Computed values

r2SCAN shifted to the HSE06 gap predicts that IrSbAs [P21/c] has a refractive index at long wavelengths of 4.45, an electronic permittivity of 19.8, a refractive index at 589 nm of 4.82, a birefringence at long wavelengths of 0.213, a birefringence at 589 nm of 0.230 and an onset of direct absorption at 1 per μm of 1.21 eV.